Computed values

According to PBE, wurtzite Si₀.₅Ge₀.₅ has a Debye temperature derived from elastic moduli of 447.0 K. At the EAM (force field) level, AgZr (P4/mmm) shows a Debye temperature derived from elastic moduli of 228.4 K. In experiments on SiC (P63mc), the Debye temperature is 1200 K (6H, 300 K). According to PBEsol, 6H-silicon carbide has a Debye temperature derived from elastic moduli of 1145 K. When Al (fcc, Fm-3m) is measured, the Debye temperature is 395 K. At the PBE level, hcp Al (P63/mmc) shows a Debye temperature derived from elastic moduli of 341.1 K. According to PET-OMat-S (machine-learned potential), ordered AlP₀.₅As₀.₅ (Cm) has a Debye temperature derived from elastic moduli of 443.3 K. According to revPBE+D3(BJ), Cs2O6IBr (Cm) has a Debye temperature derived from elastic moduli of 196.1 K. According to r2SCAN, Sn₂CO₆ (C2) has a Debye temperature derived from elastic moduli of 262.5 K. According to vdW-DF2, WHfC (P3m1) has a Debye temperature derived from elastic moduli of 375.8 K.